Y_Zn substitutional defect at the 180° DW on (21-30) in wz-ZnO, an IDB* with a kink every 2½ cells, whose step moves those kinks, charge +1, one defect per 89 Å² of wall by r²SCAN+rVV10 (remark: not checked against measurements; uncorrected for its images' field, which can attract the wall) => activation energy for the domain wall to step through the defect (easier direction) 0.217 eV, energy barrier for the DW to step through the point defect, hard direction of motion 0.220 eV, overall activation energy for the domain wall to cross the defect, easier direction 0.644 eV, overall DW propagation barrier across the defect site (harder direction) 0.644 eV